First-principles data

r²SCAN gives the (Zn_Ga–Ge_Ga) defect complex in monoclinic Ga2O3 (charge 0, on the Ga site with 4 O at 1.84 to 1.87 Å) a QTAIM charge of a single O atom 3.3 Å away from the defect centre of -1.29 e, a QTAIM charge of a single Ga atom 3.6 Å away from the defect centre of 1.99 e, a QTAIM charge of a single O atom 3.7 Å away from the defect centre of -1.30 e, a QTAIM charge of a single Ga atom 4.2 Å away from the defect centre of 1.99 e, a QTAIM charge of a single O atom 4.2 Å away from the defect centre of -1.30 e and a QTAIM charge of a single Ga atom 4.5 Å away from the defect centre of 1.91 e. r2SCAN on r2SCAN+rVV10 geometries predicts that an O atom (in C5H5FeO3; bonded to 2 O) of the adsorbed product of the step O-Fe(C5H5)* + O3 → O-Fe(C5H5O3)* (earlier: FeCp2 binds at O-H and loses Cp as CpH) on α-cristobalite SiO2(101) with 4.9 Q³ silanols/nm² (coverage 0.61 per nm²) (remark: the product may have lower forms) has a ground-state q_Bader(O) of -0.06 e. r²SCAN gives the (V_O–Hf_Zr) defect complex in monoclinic ZrO2 (#14) (charge 0, on the O site with 4 Zr at 2.15 to 2.27 Å, atom: O with 1 Hf at 2.11 Å and 3 Zr at 2.15 to 2.32 Å, 2.1 Å from the defect) (remark: the vacancy's electrons may be shared out unevenly) an O Bader charge q (ground state) of -1.38 e and a defect-induced change in the Bader charge on oxygen of -0.02 e. r2SCAN on r2SCAN+rVV10 geometries gives a surface O atom (bonded to H and Hf, and to Al of the adsorbate; 0.1 Å above the adsorbate-free surface's top heavy atom) beside the adsorbed product of the step O-AlMe(OiPr)* + H2O → O-Al(OH)(OiPr)* + CH4 (earlier: AlMe2(OiPr) monomer binds at O-H and loses Me as CH4) on hydroxyl-covered monoclinic HfO2(-111) with OH densities of 2.3 nm⁻² (terminal) and 2.3 nm⁻² (bridging) (coverage 0.76 per nm²) (remark: the product may have lower forms) a ground-state q_Bader(O) of -1.41 e and a Q_Bader of O (final state, incl. core-hole charge) of -0.90 e. r²SCAN predicts that the (H_i–V_O) defect complex in zircon-type HfSiO4 (charge -3) has a QTAIM charge of a single O atom 3.4 Å away from the defect centre of -1.50 e and an average Bader charge of 2 O atoms 4.3 Å from the defect center of -1.48 e. r²SCAN predicts that Zr on La's site next to interstitial H in hexagonal La2O3 (P-3m1) (charge -2, atom: O with 5 La at 2.47 to 2.80 Å, 3.4 Å from the defect) has an O Bader charge q (ground state) of -1.43 e and a defect-induced change in the Bader charge on oxygen of 0.01 e. r2SCAN on r2SCAN+rVV10 geometries predicts that an O atom (in C3H9O3Sn; bonded to C and Sn; one of 2 alike) of the adsorbed product of the step O-H* + Sn(OMe)4 → O-Sn(OMe)3* + MeOH on hydroxylated wurtzite ZnO(0001), with 5.6 bridging OH per nm² (coverage 0.92 per nm²) (remark: the slab has an unscreened polarization field; the product may have lower forms) has a ground-state q_Bader(O) of -1.21 e, a Q_Bader of O (final state, incl. core-hole charge) of -0.72 e, an increase in the adsorbate's Bader electron population with the core hole (an overestimate of the charge transfer) of 0.22 and a range (max − min) of O 1s shifts over like atoms in the initial-state approximation of 0.19 eV. r2SCAN on r2SCAN+rVV10 geometries predicts that a surface O atom (bonded to H and 3 Y; 0.2 Å above the adsorbate-free surface's top heavy atom) beside reacted MeOH (split into CH3O (on Y) and H (on O)) on uncovered (111) face of Y2O3 in its bixbyite form (coverage 0.52 per nm²) (remark: other products may be lower) has a ground-state q_Bader(O) of -1.42 e and a Q_Bader of O (final state, incl. core-hole charge) of -0.86 e. r²SCAN predicts that the (Y_Al–Y_Al) defect complex in corundum (Al2O3) (charge 0, atom: O with 2 Al at 1.81 to 1.94 Å and 2 Y at 2.06 to 2.22 Å, 2.1 Å from the defect) has an O Bader charge q (ground state) of -1.54 e and a defect-induced change in the Bader charge on oxygen of 0.13 e. r²SCAN gives the (Mo_In–C_O) defect complex in cubic In2O3 (charge +3, on the In site with 6 O at 2.18 Å) a QTAIM charge of a single O atom 2.1 Å away from the defect centre of -1.26 e, an average Bader charge of 2 O atoms 2.4 Å from the defect center of -1.25 e, a QTAIM charge of a single O atom 2.5 Å away from the defect centre of -1.22 e, a QTAIM charge of a single O atom 2.6 Å away from the defect centre of -1.25 e, a QTAIM charge of a single In atom 2.7 Å away from the defect centre of 1.88 e and an average Bader charge of 2 In atoms 2.9 Å from the defect center of 1.88 e. r²SCAN gives the (V_O–Mg_Ti) defect complex in rutile TiO2 (#136) (charge 0) a QTAIM charge of a single O atom 2.0 Å away from the defect centre of -1.24 e, an average Bader charge of 2 O atoms 2.2 Å from the defect center of -1.19 e, a QTAIM charge of a single O atom 2.3 Å away from the defect centre of -1.18 e, a QTAIM charge of a single Ti atom 2.6 Å away from the defect centre of 2.26 e, an average Bader charge of 5 O atoms 3.0 Å from the defect center of -1.19 e and a QTAIM charge of a single Ti atom 3.1 Å away from the defect centre of 2.26 e.